[r2SCAN on HSE06 geometries] zinc-blende SiGe in F-43m, Sn on Ge's site next to interstitial H, an ordered alloy, charge 0, spin 1/2, about C3v symmetry (remark: this charge is never the stable one; sensitive to the k-mesh): net spin on all the Ge atoms = 0.34 electrons, net spin on all the H atoms = 0.05 electrons, net spin on all the Si atoms = 0.41 electrons, net spin on all the Sn atoms = 0.21 electrons
[hybrid DFT (HSE06)] CuAu-I ordered InGaAs2 in P-4m2, Ag on Ga's site, net spin 1 μB at charge -1 and 0 μB at charge -2: transition level above valence band (-1/-2) = 0.48 eV, transition level below conduction band (-1/-2) = 0.14 eV
[rev-vdW-DF2 on r2SCAN+rVV10 geometries] amorphous SiOₓ with x = 1.75 (modelled as Si40O70), one triplet O2 molecule, at one cell's bottleneck, in a ring of 7 Si and 7 O atoms, centred 1.9 Å from the nearest atom of the undisturbed glass, closest contact O to O 2.48 Å (remark: not checked against measurements; the glass is a bond-switching model; the search can miss sites where the gas takes an electron or reacts): barrier to permeation (highest point of the easiest path through the glass, relative to the free gas) = 1.03 eV, barrier to diffusion (highest point of the easiest path through the glass, relative to the lowest site) = 1.28 eV
[HSE06 on r2SCAN+rVV10 geometries] zinc blende AlN co-doped with 16.7% Mg and 16.7% Ge on the cation sites, fully relaxed, single Al32Mg8Ge8N48 SQS (remark: not checked against measurements): energy relative to the wurtzite phase = 25.3 meV per formula unit
[PBEsol with a finer k-mesh on r2SCAN+rVV10 geometries] parallel-plate capacitor of wurtzite-type Al0.67Sc0.33N(0001) with both Mo(110) plates grounded, 8 cation planes thick, ordered alloy with zigzag chains of the rarer cation, bcc Mo strained to fit the film, abrupt single-domain model, with Pt in place of the metal of the electrode's first plane at its top interface, polarized away from the top interface (remark: the same calculation in HSE06 missed its lab check; an electrode reconstructed): electron barrier (interface that the polarization points away from) = 1.54 eV, electron barrier (interface that the polarization points toward) = 1.05 eV, hole barrier (interface that the polarization points away from) = 1.13 eV, hole barrier (interface that the polarization points toward) = 1.62 eV
[r2SCAN+rVV10//rev-vdW-DF2] NH2NH on Ir(111) precovered with C5HF6O2 (hfac) at 1.9 per nm², 1.61 nm² cell, hfac: hexafluoroacetylacetonate (remark: the same calculation in rev-vdW-DF2 missed its lab check on clean surfaces; the clean surface's cell may differ in width): change in adsorption energy from the clean surface (positive if weaker) = -0.27 eV
[PBE0-D3(BJ)/SMD//B3LYP-D4 with 12 explicit outer waters] [Co(C3H4N2)2(H2O)4]^2+ + C3H4N2 <=> [Co(C3H4N2)3(H2O)3]^2+ + H2O (aqueous), ligand, in any protonation state: imidazole (remark: the same calculation in ωB97M-V/SMD missed its lab check; the method's mean absolute error on like measurements is 3.3 log units): log10 of the binding constant at 25 °C = 3.5
[rev-vdW-DF2] SiCl3 adsorbed on Si-terminated NiSi2(111) precovered with 13.0 Si per nm², 1.15 nm² cell (remark: the surface itself rearranges): shortest bond from adsorbate Si to surface Si = 2.33 Å, Cl-Si bond length within the adsorbate = 2.06 Å
[r2SCAN+rVV10 on r2SCAN geometries] an extra Y atom in amorphous silicon oxycarbide with 9% C and no H, charge +1, Fermi level at mid-gap, mean over cells' lowest sites (remark: not checked against measurements; the glass is a bond-switching model): solution energy (against bulk Y) = -1.77 eV, solution energy (against a free Y atom) = -6.11 eV
[r2SCAN+rVV10] hydroxylated (101) face of α-cristobalite SiO2 with 4.9 OH nm⁻² present as single silanols, band of the skeletal bend at N bonded to two C and Hf (mixed with the skeletal bend at Hf bonded to three N and two O; bend of OH bonded to Hf and Si; the 3rd highest in wavenumber of 3 such; one mode per cell) at the reacting site after the step O-H* + Hf(NEt2)4 → O-Hf(NEt2)3* + HNEt2, cell covering 1.6 square nanometres (remark: not checked against measurements; the product may have lower forms): infrared intensity (per cell, field normal to the surface) = 0.5 km/mol
[DFT-PBEsol] bare (0001)-oriented β-Si3N4 surface, band of the C-C stretch of CH3 bonded to C (mixed with the rock of CH3 bonded to C; the highest in wavenumber of 3 such; 4 modes per cell) at the reacting site after the step Hf(NEtMe)4 → Hf(NEtMe)3* + NEtMe*, cell covering 1.5 square nanometres (remark: not checked against measurements; the product may have lower forms): infrared intensity (per cell, field normal to the surface) = 3.9 km/mol
[DFT (r2SCAN)] amorphous-phase In2O3, In atom (bonded to 5 O; 2.72 Å from the defect) at interstitial H (charge -1; as a hydroxyl; nearest metals In at 2.6 Å, In at 2.7 Å, In at 2.7 Å, In at 2.8 Å and In at 2.9 Å) (remark: not checked against measurements; a learned potential made the glass; it may ionize in a larger cell; metals trap two of the electrons, and in HSE06 such forms are almost never as stable as charge +1; includes a lasting rearrangement of the glass; without the cell's charged background, about 0.2 eV higher per unit of positive charge; with the core hole its sign may differ): initial-state In 1s binding-energy shift (relative to its element's mean in the defect-free film) = 0.18 eV, initial-state In 1s binding-energy shift (relative to the same atom without the defect) = -0.05 eV
[DFT (r2SCAN)] zeta-Nb2O5, potassium interstitial (K_i): Bader charge of the K atom (defect charge +1) = 0.77 e
[RPBE on r2SCAN geometries] cubic W in Im-3m, dissolved Cd (remark: the same calculation in r2SCAN missed its lab check on differences between solutes): equilibrium activation energy of diffusion by vacancies, from its most stable site = 4.45 eV
[r2SCAN ΔSCF] a-InGaZnO4 at a low density of 5.24 g/cm³, metal with a share of the trapped electrons at an O vacancy holding one H (charge -1; with two electrons trapped on metals) (remark: not checked against measurements; a learned potential made the glass; some sites may ionize in a larger cell; most sites are probably less stable than at charge +1): scatter (1σ) of the core-level Ga 2p binding-energy shift (over 11 sites where that is Ga) = 0.25 eV, scatter (1σ) of the core-level Zn 2p binding-energy shift (over 11 sites where that is Zn) = 0.34 eV
[LAK + defect scattering theory] monoclinic AuAl in P21/m, missing aluminum atom paired with a nitrogen interstitial (v_Al–N_i), vacancy on the 2e Al site whose nearest neighbor is Au at 2.59 Å, in a hole beside the vacant site, cell with β = 92° (remark: not checked against measurements; only metastable, as the same atoms are lower as a pair): residual resistivity in the dilute limit (averaged over directions) = 35.2 μΩ cm per at.%